Relaxed structures from a DFT study of Si on As's site in Al4Sb3As (P-43m)

They can include metastable forms and reference structures, such as a clean host or a free molecule. Learned potentials proposed many of the starting structures, and made any amorphous part.

A periodic cell (Al24As5Sb18Si, charge -1), relaxed in r2SCAN+rVV10:
48
Lattice="-6.0351 -6.0351 6.0351 -6.0351 6.0351 6.0351 -6.0351 0 -12.0703" pbc="T T T"
Al -7.481 1.449 -7.505
As -6.029 0.005 -6.054
Sb -9.052 3.015 -6.064
Sb -9.054 -3.011 -6.024
Al -10.658 -4.61 -4.625
Al -7.473 -1.44 -4.606
Al -4.588 1.447 -4.602
Al -10.624 1.464 -4.595
Sb -12.055 -3.006 -3.022
Sb -6.035 -3.011 -3.017
Sb -9.052 0.001 -3.027
Sb -3.014 0.022 -3.025
Sb -12.091 3.012 -3.018
Al -4.565 -1.45 -1.452
Al -7.478 1.45 -1.456
Al -10.619 4.583 -1.466
Al -10.632 -1.435 -1.444
Al -13.529 1.447 -1.444
Sb -9.05 -3.003 -0.002
As -12.08 0.004 0.009
As -6.024 0.006 -0.02
Sb -9.052 3.017 -0.004
Al -13.535 -1.452 1.444
Al -7.467 -1.433 1.436
Al -4.572 1.446 1.435
Al -10.626 1.451 1.447
Al -7.483 4.582 1.457
Sb -12.067 -3.011 3.01
Sb -6.048 -3.008 3.011
Sb -15.088 0.021 3.014
Sb -9.05 0.003 3.014
Sb -3.013 -0.021 3.005
Sb -6.012 3.011 3.007
Al -7.442 -4.613 4.615
Al -10.626 -1.438 4.596
Al -4.585 -1.444 4.584
Al -13.514 1.446 4.594
Al -7.477 1.463 4.585
Al -4.627 4.622 4.62
Si -6.032 -6.026 6.03
Sb -9.048 -3.013 6.013
As -12.074 0.004 6.046
As -6.032 0.005 6.029
Sb -9.051 3.014 6.053
Al -7.438 4.621 7.439
Al -7.479 -1.444 7.473
Al -10.62 1.447 7.495
Sb -9.051 -0.022 9.052

A periodic cell (Al24As5Sb18Si, charge +1), relaxed in r2SCAN+rVV10 with forces of up to 0.14 eV/Å left:
48
Lattice="-6.0351 -6.0351 6.0351 -6.0351 6.0351 6.0351 -6.0351 0 -12.0703" pbc="T T T"
Sb -9.076 0.02 -8.992
Al -7.351 1.505 -7.583
Al -10.605 -1.495 -7.426
Sb -8.923 -3.044 -6.086
As -6.006 0.001 -6.077
Sb -8.935 3.046 -6.109
As -12.028 0.014 -6.042
Al -10.466 -4.994 -5.045
Al -10.485 1.439 -4.683
Al -13.382 -1.486 -4.551
Al -7.406 -1.465 -4.595
Al -4.591 1.457 -4.619
Al -13.504 4.471 -4.459
Sb -11.855 -3.254 -3.298
Sb -9.004 -0.021 -3.055
Sb -3.03 -0.027 -3.062
Sb -14.959 -0.015 -3.006
Sb -11.849 3.03 -3.049
Al -10.568 -1.565 -1.58
Al -13.373 1.464 -1.508
Al -7.516 1.469 -1.452
Al -10.496 4.662 -1.446
Al -4.608 -1.359 -1.345
Al -16.515 -1.016 -1.049
As -11.974 -0.062 -0.079
Sb -9.022 -3.053 -0.024
Sb -9.012 3.044 0.039
As -6.144 0.053 0.074
Si -2.798 0.012 0.163
Al -13.398 -1.491 1.432
Al -10.585 1.416 1.42
Al -7.536 -1.462 1.476
Al -7.396 4.566 1.5
Al -4.678 1.533 1.551
Sb -14.977 -0.005 2.941
Sb -12.013 -3.042 3.043
Sb -5.984 -3.037 3.035
Sb -11.981 3.035 3.028
Sb -9.006 0.042 3.066
Sb -5.89 3.277 3.267
Al -7.599 -4.491 4.517
Al -13.462 1.462 4.547
Al -10.621 -1.412 4.581
Al -7.383 1.512 4.579
As -12.051 0.006 6.046
Sb -9.078 -2.941 6.117
Sb -9.059 2.978 6.068
Al -10.586 1.367 7.541

A periodic cell (Al24As5Sb18Si, charge +1, atomic moments summing to 0.8 μB), relaxed in r2SCAN+rVV10 with forces of up to 0.16 eV/Å left:
48
Lattice="-6.0351 -6.0351 6.0351 -6.0351 6.0351 6.0351 -6.0351 0 -12.0703" pbc="T T T"
Sb -9.111 0.013 -8.949
Al -7.408 1.504 -7.556
Al -10.619 -1.478 -7.36
As -6.044 -0.001 -6.078
Sb -8.987 3.055 -6.08
Sb -8.963 -3.068 -6.045
As -12.061 0.01 -5.992
Al -10.542 -4.983 -4.988
Al -4.621 1.466 -4.66
Al -7.421 -1.477 -4.575
Al -10.509 1.435 -4.645
Al -13.436 -1.487 -4.529
Al -13.658 4.332 -4.291
Sb -11.911 -3.236 -3.255
Sb -3.032 0.004 -3.12
Sb -15.01 -0.019 -2.972
Sb -9.003 -0.021 -3.035
Sb -11.868 2.989 -2.978
Al -10.589 -1.546 -1.559
Al -13.403 1.443 -1.467
Al -7.472 1.47 -1.463
Al -10.515 4.657 -1.422
Al -4.513 -1.347 -1.35
Al -16.595 -1.049 -1.055
Sb -9.019 -3.024 -0.019
As -11.999 -0.069 -0.046
Si -2.238 0.012 0.042
As -6.039 0.074 0.038
Sb -9.007 3.023 0.027
Al -13.437 -1.485 1.445
Al -7.472 -1.427 1.428
Al -10.582 1.415 1.425
Al -4.585 1.509 1.506
Al -7.398 4.541 1.487
Sb -12.014 -3.027 3.023
Sb -5.913 -2.962 2.96
Sb -15.012 0 2.962
Sb -8.982 0.03 3.037
Sb -11.953 3.048 3.043
Sb -5.883 3.233 3.227
Al -7.624 -4.34 4.338
Al -13.482 1.486 4.541
Al -10.635 -1.383 4.56
Al -7.37 1.488 4.567
As -12.092 -0.001 6.025
Sb -9.076 -2.922 6.06
Sb -9.054 2.928 6.054
Al -10.604 1.333 7.506

A periodic cell (Al24As5Sb18Si, atomic moments summing to 0.4 μB), relaxed in r2SCAN+rVV10 with forces of up to 0.12 eV/Å left:
48
Lattice="-6.0351 -6.0351 6.0351 -6.0351 6.0351 6.0351 -6.0351 0 -12.0703" pbc="T T T"
Sb -9.083 -0.027 -8.963
Al -7.409 1.492 -7.576
Al -10.616 -1.486 -7.388
As -6.045 -0.003 -6.082
Sb -8.973 3.051 -6.096
Sb -8.962 -3.071 -6.043
As -12.049 0.013 -6.014
Al -10.538 -5.031 -5.04
Al -10.497 1.432 -4.658
Al -4.619 1.453 -4.654
Al -13.439 -1.477 -4.552
Al -7.401 -1.497 -4.573
Al -13.49 4.426 -4.399
Sb -11.912 -3.251 -3.289
Sb -3.031 0.011 -3.125
Sb -15.005 -0.021 -2.978
Sb -9.001 -0.032 -3.048
Sb -11.852 2.985 -2.982
Al -10.599 -1.558 -1.58
Al -13.409 1.451 -1.479
Al -7.496 1.468 -1.46
Al -10.503 4.657 -1.426
Al -4.472 -1.295 -1.283
Al -16.591 -1.026 -1.035
As -11.999 -0.067 -0.055
Sb -9.037 -3.028 -0.027
Sb -9.008 3.031 0.037
Si -2.464 0 0.107
As -6.099 0.068 0.051
Al -13.435 -1.488 1.445
Al -7.505 -1.437 1.446
Al -10.597 1.427 1.433
Al -4.561 1.474 1.481
Al -7.396 4.553 1.503
Sb -12.017 -3.032 3.029
Sb -5.955 -2.986 2.984
Sb -15.008 0.012 2.955
Sb -9 0.039 3.045
Sb -11.924 3.073 3.076
Sb -5.863 3.234 3.227
Al -7.599 -4.422 4.425
Al -13.473 1.497 4.535
Al -10.647 -1.374 4.571
Al -7.377 1.507 4.57
Sb -9.086 -2.904 6.049
As -12.094 0.013 6.034
Sb -9.027 2.935 6.095
Al -10.602 1.353 7.517

A periodic cell (Al48As11Sb36Si, charge -1), relaxed in r2SCAN+rVV10:
96
Lattice="6.0351 12.0703 6.0351 6.0351 6.0351 -12.0703 -6.0351 12.0703 -6.0351" pbc="T T T"
Al 1.447 16.657 -13.536
As 0.002 12.071 -12.07
Sb 3.017 15.09 -12.077
As -0.001 18.106 -12.079
Sb 3.017 21.127 -12.072
Al 4.585 10.607 -10.622
Al 1.45 13.52 -10.624
Al -1.448 16.659 -10.629
Al 4.589 16.654 -10.624
Al 1.446 19.552 -10.629
Al 4.589 22.696 -10.625
Sb 6.053 9.056 -9.054
Sb 3.018 12.068 -9.054
Sb -0.005 15.086 -9.055
Sb 6.039 15.089 -9.05
Sb 3.021 18.109 -9.055
Sb 6.038 21.126 -9.055
Sb 3.018 24.142 -9.051
Sb 6.015 27.158 -9.053
Al 4.585 7.486 -7.502
Al 1.441 10.624 -7.483
Al 7.473 10.627 -7.481
Al -1.468 13.521 -7.485
Al 4.585 13.518 -7.484
Al 1.449 16.655 -7.49
Al 7.502 16.655 -7.482
Al 4.594 19.555 -7.482
Al 1.448 22.696 -7.479
Al 7.484 22.697 -7.477
Al 4.593 25.589 -7.479
Sb 9.052 21.124 -6.055
As 0.001 6.036 -6.033
Sb 3.016 9.051 -6.039
As -0.009 12.071 -6.037
As 6.027 12.071 -6.027
Sb -3.019 15.091 -6.017
Sb 3.017 15.089 -6.034
Sb 9.053 15.086 -6.014
As 0.008 18.106 -6.043
As 6.044 18.104 -6.036
Sb 3.021 21.124 -6.035
Al 1.446 7.485 -4.585
Al -1.467 10.623 -4.588
Al 4.58 10.621 -4.587
Al -4.622 13.483 -4.622
Al 1.441 13.518 -4.589
Al 7.48 13.518 -4.588
Al -1.446 16.663 -4.597
Al 4.592 16.661 -4.587
Al 10.658 16.694 -4.622
Al 1.446 19.553 -4.59
Al 7.5 19.556 -4.586
Al 4.593 22.7 -4.587
Sb 3.017 6.033 -3.018
Sb -0.007 9.056 -3.019
Sb 6.037 9.055 -3.018
Sb -3.017 12.089 -3.016
Sb 3.015 12.074 -3.014
Sb -0.002 15.092 -3.018
Sb 6.036 15.089 -3.015
Sb -3.015 18.105 -3.015
Sb 3.019 18.107 -3.018
Sb 9.052 18.088 -3.019
Sb 0.021 21.122 -3.018
Sb 6.036 21.12 -3.022
Sb 3.016 24.123 -3.02
Al 1.448 4.572 -1.451
Al -1.45 19.569 -1.45
Al -1.449 7.476 -1.449
Al 4.586 7.483 -1.45
Al 1.446 10.618 -1.447
Al -1.448 13.513 -1.447
Al 4.589 13.519 -1.442
Al 1.446 16.662 -1.446
Al 7.483 16.665 -1.443
Al 4.591 19.554 -1.443
Al 1.413 22.729 -1.413
Si 0 0 0
As 0 6.027 0
Sb 3.019 9.053 0.004
As 0 12.068 0.001
As 6.035 12.069 0.009
Sb 3.016 15.091 0.002
Sb 9.049 15.085 0
As 0 18.114 0
Sb 3.017 21.123 -0.02
Al 1.447 7.476 1.448
Al 1.447 13.513 1.447
Al 4.593 16.662 1.449
Al 1.45 19.571 1.45
Al 4.587 10.62 1.466
Al 7.484 13.521 1.464
Sb 3.016 12.087 3.016
Sb 6.016 15.088 3.017
Sb 3.013 18.106 3.013
Al 4.622 13.483 4.622

A periodic cell (Al24As5Sb18Si, net moment 1 μB), relaxed in HSE06 with forces of up to 0.10 eV/Å left:
48
Lattice="-6.0351 -6.0351 6.0351 -6.0351 6.0351 6.0351 -6.0351 0 -12.0703" pbc="T T T"
Al -7.48 1.448 -7.504
As -6.023 0.003 -6.05
Sb -9.051 3.002 -6.063
Sb -9.05 -3.015 -6.026
Al -10.658 -4.59 -4.627
Al -7.475 -1.431 -4.601
Al -10.623 1.464 -4.592
Al -4.584 1.453 -4.596
Sb -12.059 -3.013 -3.022
Sb -6.034 -3.015 -3.018
Sb -9.051 0.002 -3.023
Sb -3.006 0.018 -3.018
Sb -12.09 3.002 -3.014
Al -4.561 -1.447 -1.453
Al -7.474 1.451 -1.452
Al -10.619 4.589 -1.469
Al -10.63 -1.428 -1.446
Al -13.536 1.446 -1.449
Sb -9.052 -3.008 -0.003
As -12.084 0.002 0.006
As -6.019 0.002 -0.018
Sb -9.052 3.013 -0.005
Al -13.539 -1.447 1.443
Al -7.469 -1.427 1.437
Al -1.413 -1.414 1.413
Al -4.565 1.446 1.439
Al -10.63 1.452 1.443
Al -7.481 4.588 1.459
Sb -12.07 -3.016 3.01
Sb -6.043 -3.012 3.01
Sb -15.095 0.018 3.006
Sb -9.052 0.003 3.01
Sb -3.011 -0.023 3.009
Sb -6.013 3 3.005
Al -7.441 -4.59 4.616
Al -10.625 -1.431 4.589
Al -4.582 -1.437 4.583
Al -13.519 1.453 4.589
Al -7.48 1.463 4.583
Sb -9.05 -3.016 6.014
As -12.078 0.002 6.04
As -6.033 0.002 6.029
Si -6.033 6.027 6.029
Sb -9.052 3.003 6.054
Al -7.482 -1.436 7.476
Al -10.621 1.447 7.495
Sb -9.054 -0.023 9.05
Al -10.652 -1.412 10.647

A periodic cell (Al24As5Sb18Si, net moment 1 μB), relaxed in HSE06 with forces of up to 0.12 eV/Å left:
48
Lattice="-6.0351 -6.0351 6.0351 -6.0351 6.0351 6.0351 -6.0351 0 -12.0703" pbc="T T T"
Sb -9.091 -0.021 -8.967
Al -7.406 1.492 -7.582
Al -10.614 -1.489 -7.391
As -6.04 -0.002 -6.088
Sb -8.965 3.053 -6.101
Sb -8.962 -3.067 -6.042
As -12.049 0.011 -6.014
Al -10.52 -5.024 -5.036
Al -10.493 1.438 -4.663
Al -4.616 1.456 -4.655
Al -7.402 -1.495 -4.575
Al -13.433 -1.487 -4.548
Al -13.519 4.407 -4.386
Sb -11.902 -3.254 -3.287
Sb -9.005 -0.033 -3.051
Sb -3.037 0.006 -3.124
Sb -15.001 -0.028 -2.98
Sb -11.851 2.988 -2.991
Al -10.6 -1.561 -1.581
Al -13.412 1.457 -1.484
Al -7.502 1.469 -1.46
Al -10.499 4.654 -1.433
Al -4.478 -1.297 -1.285
Al -16.574 -1.033 -1.039
As -12 -0.061 -0.058
Sb -9.036 -3.03 -0.031
Sb -9.009 3.035 0.039
Si -2.452 -0.009 0.104
As -6.102 0.066 0.052
Al -13.434 -1.488 1.447
Al -7.508 -1.442 1.45
Al -10.593 1.432 1.436
Al -4.57 1.478 1.483
Al -7.394 4.548 1.511
Sb -12.015 -3.034 3.032
Sb -5.959 -2.989 2.991
Sb -15.004 0.016 2.956
Sb -8.998 0.042 3.048
Sb -11.928 3.073 3.07
Sb -5.851 3.238 3.231
Al -7.626 -4.407 4.417
Al -13.469 1.497 4.535
Al -10.644 -1.376 4.573
Al -7.372 1.516 4.569
As -12.093 0.011 6.041
Sb -9.092 -2.904 6.06
Sb -9.038 2.934 6.09
Al -10.603 1.354 7.526

A periodic cell (Al24As5Sb18Si, net moment 1 μB), relaxed in DD-RSH-CAM:
48
Lattice="-6.0351 -6.0351 6.0351 -6.0351 6.0351 6.0351 -6.0351 0 -12.0703" pbc="T T T"
Al -7.479 1.447 -7.503
As -6.023 0.003 -6.05
Sb -9.051 3.002 -6.063
Sb -9.05 -3.015 -6.026
Al -10.659 -4.591 -4.628
Al -7.474 -1.43 -4.602
Al -10.624 1.463 -4.593
Al -4.585 1.452 -4.597
Sb -12.059 -3.013 -3.022
Sb -6.034 -3.015 -3.018
Sb -9.051 0.002 -3.023
Sb -3.006 0.018 -3.018
Sb -12.09 3.002 -3.014
Al -4.562 -1.446 -1.452
Al -7.473 1.451 -1.451
Al -10.62 4.59 -1.468
Al -10.631 -1.427 -1.445
Al -13.535 1.446 -1.449
Sb -9.052 -3.008 -0.003
As -12.084 0.002 0.006
As -6.019 0.002 -0.018
Sb -9.052 3.013 -0.005
Al -13.538 -1.446 1.442
Al -7.468 -1.426 1.436
Al -1.412 -1.413 1.412
Al -4.566 1.445 1.439
Al -10.63 1.452 1.442
Al -7.48 4.589 1.458
Sb -12.07 -3.016 3.01
Sb -6.043 -3.012 3.01
Sb -15.095 0.018 3.006
Sb -9.052 0.003 3.01
Sb -3.011 -0.023 3.009
Sb -6.013 3 3.005
Al -7.44 -4.591 4.617
Al -10.626 -1.43 4.59
Al -4.583 -1.437 4.584
Al -13.518 1.452 4.59
Al -7.479 1.463 4.584
Sb -9.05 -3.016 6.014
As -12.078 0.002 6.04
As -6.033 0.002 6.029
Si -6.033 6.027 6.029
Sb -9.052 3.003 6.054
Al -7.481 -1.435 7.475
Al -10.622 1.446 7.494
Sb -9.054 -0.023 9.05
Al -10.653 -1.412 10.648

A periodic cell (Al24As5Sb18Si, charge +1), relaxed in DD-RSH-CAM with forces of up to 0.12 eV/Å left:
48
Lattice="-6.0351 -6.0351 6.0351 -6.0351 6.0351 6.0351 -6.0351 0 -12.0703" pbc="T T T"
Sb -9.077 0.025 -9.004
Al -7.347 1.507 -7.593
Al -10.603 -1.498 -7.429
Sb -8.932 -3.046 -6.076
As -6.006 0.004 -6.082
Sb -8.936 3.047 -6.123
As -12.025 0.013 -6.044
Al -10.475 -4.993 -5.041
Al -10.482 1.444 -4.688
Al -7.404 -1.467 -4.596
Al -4.59 1.451 -4.615
Al -13.376 -1.492 -4.549
Al -13.501 4.457 -4.442
Sb -11.846 -3.254 -3.3
Sb -9.008 -0.023 -3.058
Sb -3.029 -0.037 -3.054
Sb -14.962 -0.028 -3.003
Sb -11.843 3.023 -3.042
Al -10.573 -1.567 -1.58
Al -13.381 1.464 -1.505
Al -7.522 1.473 -1.456
Al -10.493 4.664 -1.451
Al -4.619 -1.359 -1.343
Al -16.519 -1.021 -1.047
As -11.977 -0.061 -0.075
Sb -9.026 -3.055 -0.022
Sb -9.013 3.051 0.04
As -6.151 0.056 0.07
Si -2.782 0.008 0.163
Al -13.405 -1.493 1.431
Al -10.578 1.417 1.422
Al -7.54 -1.461 1.476
Al -4.689 1.528 1.547
Al -7.387 4.558 1.509
Sb -14.981 0.006 2.938
Sb -12.012 -3.042 3.043
Sb -5.98 -3.031 3.026
Sb -11.98 3.03 3.024
Sb -9.006 0.041 3.076
Sb -5.875 3.278 3.273
Al -7.615 -4.461 4.491
Al -13.462 1.463 4.548
Al -10.622 -1.417 4.588
Al -7.375 1.52 4.577
Sb -9.078 -2.949 6.127
As -12.05 0.008 6.054
Sb -9.054 2.991 6.063
Al -10.578 1.371 7.543

A periodic cell (Al24As5Sb18Si, net moment 1 μB), relaxed in DD-RSH-CAM:
48
Lattice="-6.0351 -6.0351 6.0351 -6.0351 6.0351 6.0351 -6.0351 0 -12.0703" pbc="T T T"
Sb -9.089 -0.023 -8.969
Al -7.406 1.493 -7.584
Al -10.615 -1.488 -7.389
As -6.043 -0.001 -6.089
Sb -8.969 3.057 -6.107
Sb -8.965 -3.07 -6.038
As -12.05 0.012 -6.014
Al -10.532 -5.027 -5.039
Al -10.494 1.438 -4.666
Al -4.617 1.453 -4.655
Al -7.402 -1.495 -4.576
Al -13.431 -1.487 -4.547
Al -13.508 4.413 -4.39
Sb -11.898 -3.256 -3.289
Sb -9.006 -0.034 -3.051
Sb -3.034 0.007 -3.122
Sb -15.004 -0.033 -2.978
Sb -11.848 2.986 -2.989
Al -10.602 -1.562 -1.581
Al -13.413 1.456 -1.483
Al -7.502 1.469 -1.46
Al -10.5 4.657 -1.432
Al -4.479 -1.297 -1.285
Al -16.587 -1.029 -1.037
As -12.002 -0.063 -0.058
Sb -9.036 -3.03 -0.03
Sb -9.01 3.035 0.04
Si -2.454 -0.007 0.103
As -6.102 0.067 0.052
Al -13.436 -1.488 1.446
Al -7.508 -1.441 1.449
Al -10.594 1.428 1.434
Al -4.571 1.478 1.484
Al -7.392 4.546 1.513
Sb -12.015 -3.034 3.032
Sb -5.955 -2.987 2.989
Sb -15.007 0.02 2.952
Sb -8.997 0.043 3.05
Sb -11.925 3.073 3.069
Sb -5.845 3.24 3.233
Al -7.615 -4.41 4.421
Al -13.469 1.497 4.534
Al -10.645 -1.376 4.576
Al -7.37 1.518 4.57
As -12.095 0.011 6.041
Sb -9.09 -2.906 6.06
Sb -9.036 2.937 6.093
Al -10.602 1.352 7.525

A periodic cell (Al24As5Sb18Si, charge -1), relaxed in HSE06:
48
Lattice="-6.0351 -6.0351 6.0351 -6.0351 6.0351 6.0351 -6.0351 0 -12.0703" pbc="T T T"
Al -7.486 1.453 -7.51
As -6.029 0.004 -6.054
Sb -9.052 3.015 -6.064
Sb -9.054 -3.01 -6.024
Al -10.653 -4.606 -4.619
Al -7.479 -1.445 -4.6
Al -10.618 1.469 -4.59
Al -4.583 1.451 -4.597
Sb -12.055 -3.006 -3.022
Sb -6.035 -3.011 -3.017
Sb -9.052 0.002 -3.027
Sb -3.015 0.023 -3.025
Sb -12.091 3.012 -3.018
Al -4.56 -1.455 -1.458
Al -7.483 1.455 -1.461
Al -10.614 4.578 -1.472
Al -10.626 -1.44 -1.45
Al -13.534 1.451 -1.45
Sb -9.05 -3.003 -0.002
As -12.08 0.003 0.009
As -6.024 0.005 -0.02
Sb -9.052 3.018 -0.004
Al -13.541 -1.457 1.449
Al -7.472 -1.438 1.441
Al -4.567 1.451 1.44
Al -10.621 1.455 1.452
Al -7.489 4.577 1.463
Sb -12.067 -3.011 3.01
Sb -6.048 -3.008 3.011
Sb -15.088 0.022 3.014
Sb -9.05 0.005 3.014
Sb -3.013 -0.02 3.005
Sb -6.011 3.011 3.007
Al -7.447 -4.608 4.61
Al -10.621 -1.443 4.59
Al -4.58 -1.449 4.578
Al -13.519 1.451 4.589
Al -7.482 1.468 4.58
Al -4.622 4.618 4.614
Si -6.032 -6.026 6.03
Sb -9.048 -3.012 6.012
As -12.075 0.003 6.046
As -6.032 0.005 6.029
Sb -9.051 3.014 6.053
Al -7.444 4.616 7.445
Al -7.485 -1.449 7.479
Al -10.614 1.451 7.5
Sb -9.051 -0.021 9.052

A periodic cell (Al24As5Sb18Si, atomic moments summing to 0.5 μB), relaxed in HSE06 with forces of up to 0.13 eV/Å left:
48
Lattice="-6.0351 -6.0351 6.0351 -6.0351 6.0351 6.0351 -6.0351 0 -12.0703" pbc="T T T"
Al -7.482 1.45 -7.506
As -6.023 0.003 -6.05
Sb -9.051 3.002 -6.063
Sb -9.05 -3.015 -6.026
Al -10.656 -4.588 -4.625
Al -7.477 -1.433 -4.599
Al -10.621 1.466 -4.59
Al -4.582 1.455 -4.594
Sb -12.058 -3.013 -3.022
Sb -6.034 -3.015 -3.018
Sb -9.051 0.002 -3.023
Sb -3.006 0.019 -3.018
Sb -12.09 3.002 -3.014
Al -4.559 -1.449 -1.455
Al -13.537 1.448 -1.451
Al -7.476 1.453 -1.454
Al -10.617 4.588 -1.471
Al -10.628 -1.43 -1.448
Sb -9.052 -3.008 -0.003
As -12.084 0.001 0.006
As -6.019 0.001 -0.018
Sb -9.052 3.012 -0.005
Al -13.541 -1.448 1.445
Al -7.471 -1.429 1.439
Al -1.415 -1.416 1.415
Al -4.563 1.447 1.441
Al -10.628 1.454 1.445
Al -7.483 4.587 1.461
Sb -12.07 -3.016 3.01
Sb -6.043 -3.012 3.009
Sb -15.095 0.019 3.006
Sb -9.052 0.003 3.01
Sb -3.011 -0.023 3.009
Sb -6.013 3 3.005
Al -7.442 -4.588 4.614
Al -10.623 -1.433 4.587
Al -4.58 -1.439 4.581
Al -13.52 1.455 4.587
Al -7.481 1.465 4.582
Sb -9.05 -3.016 6.014
As -12.078 0.002 6.04
As -6.033 0.002 6.029
Si -6.034 6.026 6.029
Sb -9.052 3.003 6.054
Al -7.485 -1.438 7.478
Al -10.619 1.449 7.496
Sb -9.054 -0.023 9.05
Al -10.65 -1.414 10.645

A periodic cell (Al24As5Sb18Si, charge +1), relaxed in HSE06 with forces of up to 0.18 eV/Å left:
48
Lattice="-6.0351 -6.0351 6.0351 -6.0351 6.0351 6.0351 -6.0351 0 -12.0703" pbc="T T T"
Sb -9.082 0.024 -9.011
Al -7.351 1.501 -7.593
Al -10.604 -1.497 -7.432
Sb -8.928 -3.042 -6.09
As -6.007 0 -6.083
Sb -8.924 3.04 -6.108
As -12.023 0.015 -6.044
Al -10.444 -4.983 -5.022
Al -10.478 1.443 -4.682
Al -13.377 -1.492 -4.55
Al -7.41 -1.47 -4.596
Al -4.593 1.455 -4.623
Al -13.531 4.409 -4.399
Sb -11.853 -3.248 -3.291
Sb -9.007 -0.025 -3.057
Sb -3.047 -0.047 -3.064
Sb -14.952 -0.017 -3.008
Sb -11.843 3.009 -3.029
Al -10.571 -1.564 -1.578
Al -13.376 1.456 -1.496
Al -7.528 1.478 -1.461
Al -10.491 4.657 -1.447
Al -4.623 -1.354 -1.338
Al -16.488 -1.04 -1.062
As -11.969 -0.06 -0.062
Sb -9.026 -3.05 -0.021
Sb -9.008 3.052 0.044
As -6.155 0.059 0.061
Si -2.737 -0.008 0.166
Al -13.399 -1.493 1.44
Al -10.574 1.43 1.435
Al -7.542 -1.452 1.471
Al -4.69 1.515 1.533
Al -7.385 4.56 1.513
Sb -12.008 -3.044 3.046
Sb -5.98 -3.017 3.011
Sb -14.972 -0.006 2.952
Sb -11.985 3.036 3.031
Sb -9.005 0.044 3.075
Sb -5.874 3.263 3.26
Al -7.689 -4.398 4.419
Al -10.622 -1.412 4.586
Al -13.465 1.466 4.551
Al -7.375 1.52 4.576
Sb -9.086 -2.946 6.129
As -12.049 0.01 6.056
Sb -9.059 2.992 6.059
Al -10.577 1.372 7.544

A periodic cell (Al24As5Sb18Si, atomic moments summing to 0.4 μB), relaxed in HSE06 with forces of up to 0.14 eV/Å left:
48
Lattice="-6.0351 -6.0351 6.0351 -6.0351 6.0351 6.0351 -6.0351 0 -12.0703" pbc="T T T"
Sb -9.092 -0.018 -8.968
Al -7.407 1.491 -7.583
Al -10.613 -1.49 -7.395
As -6.038 -0.002 -6.087
Sb -8.961 3.05 -6.096
Sb -8.959 -3.064 -6.046
As -12.047 0.011 -6.015
Al -10.509 -5.019 -5.03
Al -10.493 1.44 -4.659
Al -4.614 1.458 -4.653
Al -7.405 -1.494 -4.574
Al -13.435 -1.487 -4.55
Al -13.527 4.403 -4.382
Sb -11.905 -3.25 -3.284
Sb -9.006 -0.032 -3.05
Sb -3.038 0.006 -3.124
Sb -14.997 -0.023 -2.985
Sb -11.856 2.988 -2.991
Al -10.596 -1.561 -1.581
Al -13.413 1.458 -1.484
Al -7.502 1.47 -1.462
Al -10.499 4.65 -1.435
Al -4.478 -1.3 -1.29
Al -16.561 -1.038 -1.045
As -11.998 -0.059 -0.056
Sb -9.035 -3.029 -0.03
Sb -9.008 3.034 0.038
Si -2.452 -0.011 0.103
As -6.101 0.065 0.051
Al -13.435 -1.488 1.449
Al -10.59 1.435 1.439
Al -7.509 -1.443 1.451
Al -4.571 1.48 1.485
Al -7.398 4.548 1.511
Sb -12.016 -3.033 3.031
Sb -5.963 -2.989 2.992
Sb -15.001 0.013 2.96
Sb -8.999 0.04 3.048
Sb -11.933 3.071 3.068
Sb -5.857 3.237 3.23
Al -7.633 -4.405 4.414
Al -13.471 1.498 4.536
Al -10.643 -1.379 4.572
Al -7.375 1.515 4.569
As -12.09 0.011 6.041
Sb -9.094 -2.906 6.061
Sb -9.04 2.934 6.088
Al -10.601 1.359 7.527

A periodic cell (Al24As5Sb18Si, charge -1), relaxed in DD-RSH-CAM:
48
Lattice="-6.0351 -6.0351 6.0351 -6.0351 6.0351 6.0351 -6.0351 0 -12.0703" pbc="T T T"
Al -7.495 1.463 -7.52
As -6.029 0.004 -6.054
Sb -9.052 3.015 -6.064
Sb -9.054 -3.01 -6.024
Al -10.643 -4.596 -4.61
Al -7.488 -1.455 -4.59
Al -10.609 1.478 -4.581
Al -4.573 1.461 -4.588
Sb -12.055 -3.006 -3.022
Sb -6.035 -3.011 -3.017
Sb -9.052 0.003 -3.027
Sb -3.015 0.023 -3.025
Sb -12.091 3.012 -3.018
Al -4.55 -1.465 -1.468
Al -10.617 -1.449 -1.459
Al -13.543 1.461 -1.459
Al -7.492 1.464 -1.471
Al -10.604 4.568 -1.482
Sb -9.05 -3.003 -0.003
As -12.08 0.003 0.009
As -6.024 0.005 -0.02
Sb -9.052 3.018 -0.004
Al -4.557 1.46 1.45
Al -13.551 -1.467 1.459
Al -7.482 -1.448 1.451
Al -10.611 1.465 1.461
Al -7.498 4.567 1.473
Sb -12.067 -3.011 3.01
Sb -6.048 -3.008 3.011
Sb -15.088 0.022 3.014
Sb -9.05 0.005 3.014
Sb -3.013 -0.02 3.005
Sb -6.011 3.012 3.007
Al -7.457 -4.599 4.6
Al -10.611 -1.453 4.58
Al -4.57 -1.459 4.569
Al -13.529 1.46 4.58
Al -7.492 1.477 4.57
Al -4.612 4.608 4.604
Si -6.032 -6.026 6.03
Sb -9.048 -3.012 6.012
As -12.075 0.003 6.046
As -6.032 0.005 6.029
Sb -9.051 3.014 6.052
Al -7.494 -1.459 7.489
Al -10.605 1.461 7.509
Al -7.453 4.606 7.454
Sb -9.051 -0.021 9.052
